Computed values

With DD-PBE0 on HSE06 geometries, we obtain for the complex formed by a substitutional Si impurity at the Zr site and a substitutional Ta impurity at the Zr site in monoclinic ZrO2 (charge 0, spin 1/2, about C1 symmetry, nucleus: Zr with 7 O at 2.04 to 2.28 Å, 3.47 Å from the atom with the most spin) (remark: hardly checked against measurements for such a metal; this charge is never the stable one; the isotropic part is numerically unsure by about 3 MHz; the isotropic part lacks core polarization) an isotropic ⁹¹Zr HFCC of -7.66 MHz.

With HSE06, we obtain for the complex formed by a substitutional Al impurity at the Hf site and a substitutional Al impurity at the Zr site in ZrHfO4 (Pc) (polar orthorhombic phase, Hf and Zr in alternate (001) planes, charge -1, spin 1/2, about C1 symmetry, nucleus: Zr with 7 O at 2.01 to 2.40 Å, 2.4 Å from the atom with the most spin) (remark: this charge is never the stable one; the isotropic part is numerically unsure by about 3 MHz; the isotropic part lacks core polarization) an isotropic ⁹¹Zr HFCC of 5.65 MHz.